| Formula | System | Theory | Remark | Enthalpy relative to the separated reactants at 298 K [kJ mol⁻¹] |
|---|---|---|---|---|
| encounter complex for gas-phase conversion of Rh(CH₂CHCH₂)₃ and Al(CH₃)₃ into Rh(CH₂CHCH₂)₂(CH₃) and Al(CH₂CHCH₂)(CH₃)₂ by ligand exchange | singlet | PW6B95-D3(BJ)//ωB97X-D3(BJ) | not checked against measurements | -46.9 |